Computed values

| Formula | Space group | System | Functional | Remark | Result |
|---|---|---|---|---|---|
| LaAg5Se4 | C2/m | +1.6% biaxial strain in the (100) plane | DFT (r2SCAN) | - | distance from La to its farthest first-shell neighbor 3.092 angstrom; out-of-plane strain normal to (100) -1.666 % |
| Pt3Zn4 | R-3m | - | hybrid DFT (HSE06) | - | volume 15.6 Å3/atom |
| NbWPt6 | P4/mmm | - | DFT (LDA) | doubtful: it includes the strain energy of another functional's geometry | formation energy from the elements -0.30 eV atom⁻¹ |
| RbCuInF6 | P312 | - | DFT (PBEsol) | - | volume 17.6 Å3/atom |
| He (helium) | Im-3m | at 2 GPa | optB86b-vdW | - | average electron effective mass 1.12 m_e |
| Sr2Cu2GaGe3 | Amm2 | - | OFR2 | - | near-Fermi-level density of states (DOS, window half-width ≈ 0.2 eV) 0.408 states/eV per atom |
| La3Si4Sn2 | C2/m | - | PET-OMat-S (machine-learned potential) | - | formation energy from the elements -0.55 eV atom⁻¹ |
| SrZn5 | F-43m | - | hybrid DFT (HSE06) | - | near-Fermi-level density of states (DOS, window half-width ≈ 0.2 eV) 0.382 states/eV per atom |
| ordered ScSi0.25Ge0.75 | Cm | - | SevenNet-l3i5 (machine-learned potential) | without LO-TO splitting | highest optical phonon frequency at Γ 299 cm-1 |
| Sr2HfNiO6 | P4/mmm | -2.25% biaxial strain in the (110) plane, other dimensions held | PBEsol+DMFT | - | calculated electronic band gap 0.00 eV |
| Ta3W2Co | Cmmm | - | EAM (force field) | - | Hill shear modulus 80.76 GPa; Young's modulus E in the Hill approximation 213.3 GPa; Hill-averaged Poisson ratio 0.320; isotropic aggregate V_P 4.287 km s⁻¹; shear sound speed (polycrystalline) 2.204 km s⁻¹; θ_D from elastic constants 290.8 K |
| CsNaO8BrCl | R3m | - | MACE-MPA-0+D3(BJ) (machine-learned potential) | - | compression modulus 12 GPa |